DFT results

O6 Pb2 Ti1 Zr1 (space group R3m), Co interstitial (Coᵢ) by r2SCAN with HSE06 band edges (remark: further charges may be stable) → transition level ε(4+/3+) measured from the VBM 0.55 eV, transition level ε(4+/3+) measured down from the CBM 3.34 eV, transition level ε(3+/2+) measured from the VBM 1.39 eV, transition level ε(3+/2+) measured down from the CBM 2.49 eV, transition level ε(2+/+) measured from the VBM 2.39 eV, transition level ε(2+/+) measured down from the CBM 1.49 eV
B1 MgO, oxygen divacancy (V_O–V_O) by PBE0 → transition level ε(4+/3+) measured from the VBM 2.04 eV, transition level ε(3+/2+) measured from the VBM 2.71 eV, transition level ε(2+/+) measured from the VBM 3.48 eV, transition level ε(+/0) measured from the VBM 4.41 eV
Bi2 Ca1 O4 (space group C2/c), Ni at the Ca position (Ni_Ca), at (0.21, 0.21, 0.34), Wyckoff 8f by r2SCAN with HSE06 band edges → transition level ε(2+/+) measured from the VBM 0.52 eV, transition level ε(2+/+) measured down from the CBM 3.15 eV, transition level ε(+/0) measured from the VBM 1.31 eV, transition level ε(+/0) measured down from the CBM 2.36 eV
Cd2ZnS3 (space group Imm2), Li on Zn's site by DD-RSH-CAM → transition level ε(+/-) measured from the VBM 0.72 eV, transition level ε(+/-) measured down from the CBM 2.24 eV
monoclinic HfO2 (space group P21/c), Al on Hf's site next to Ca on Hf's site by r²SCAN (remark: the host may rearrange around Al_Hf–Ca_Hf(0); the host may rearrange around Al_Hf–Ca_Hf(-1)) → transition level ε(0/-) measured from the VBM 0.05 eV
Nb1 O4 Sb1 (space group Pna2₁), Ni at the Nb position (Ni_Nb) by r2SCAN with HSE06 band edges (remark: further charges may be stable) → transition level ε(-/3-) measured from the VBM 0.88 eV, transition level ε(-/3-) measured down from the CBM 2.84 eV
GaAlP2 (space group I-42d), Al vacancy by r2SCAN with HSE06 band edges (remark: further charges may be stable) → transition level ε(3+/+) measured from the VBM 0.63 eV, transition level ε(3+/+) measured down from the CBM 1.65 eV, transition level ε(+/-) measured from the VBM 1.11 eV, transition level ε(+/-) measured down from the CBM 1.17 eV, transition level ε(-/2-) measured from the VBM 1.19 eV, transition level ε(-/2-) measured down from the CBM 1.10 eV
ordered Ga₀.₅Al₀.₅N (space group P3m1), N self-interstitial (Nᵢ) by r2SCAN with HSE06 band edges → transition level ε(2+/+) measured from the VBM 0.30 eV, transition level ε(2+/+) measured down from the CBM 3.92 eV, transition level ε(0/-) measured from the VBM 2.62 eV, transition level ε(0/-) measured down from the CBM 1.59 eV